DFT results

amorphous HfO2 between TiN(001) electrodes with 5.2 more O per nm², Hf atom (bonded to 7 O at 2.04 to 2.25 Å; 3.4 Å into the amorphous HfO2 from the electrode's outer plane) in a stack by PBEsol ΔSCF on r2SCAN geometries (remark: atoms' shifts narrowly missed their lab check; one small model of the interface; the stack has a lower, rebuilt form; the shift's zero is unsure by a few tenths of an eV; the frozen core made Hf's shifts 21% too large in test molecules) → Hf 4f BE shift (reference: mean peak position in amorphous HfO2, 3–5.5 Å from the metal) -0.08 eV, initial-state shift of the hafnium 4f binding energy from its average in the amorphous HfO2 at distances of 3 to 5.5 Å from the metal -0.04 eV, final-state term of ΔE_B(Hf 4f) relative to the mean line 3–5.5 Å from the metal in a-HfO2 -0.04 eV
monoclinic HfO2 (P21/c), Mg on Hf's site next to a vacancy of O, charge -2, on the O site with 4 Hf at 2.14 to 2.25 Å, atom: Hf with 6 O at 2.07 to 2.22 Å, 2.1 Å from the defect by PBEsol ΔSCF on r2SCAN geometries (remark: such values missed their lab check, which had only other elements; the frozen core may make Hf's shifts 10 to 20% too large) → Hf 4f core-level shift relative to the perfect crystal -1.06 eV
monoclinic HfO2(001) on amorphous SiO2, Hf atom (bonded to 2 H at 2.02 Å and 6 O at 2.10 to 2.40 Å; bonded to the added H; 1.4 Å into the monoclinic HfO2 from the interface) at an O vacancy with added 2 H (charge 0; 1.2 Å into the monoclinic HfO2 from the interface) in a stack by HSE06 ΔSCF (remark: atoms' shifts narrowly missed their lab check; one small model of the interface; the frozen core made Hf's shifts 21% too large in test molecules) → Hf 4f CLS vs. the same atom with the defect absent -0.20 eV
ordered Hf0.5Zr0.5O2 (Pc), Mg replacing Hf (Mg_Hf), polar orthorhombic phase, Hf and Zr in alternate (001) planes, charge -2, atom: Hf with 7 O at 2.05 to 2.28 Å, 3.6 Å from the defect by r2SCAN ΔSCF (remark: such values missed their lab check, which had only other elements; the frozen core may make Hf's shifts 10 to 20% too large) → Hf 4f core-level shift relative to the perfect crystal -0.42 eV, initial-state contribution to the Hf 4f core-level shift relative to the perfect crystal -0.43 eV, final-state contribution to the Hf 4f core-level shift relative to the perfect crystal 0.01 eV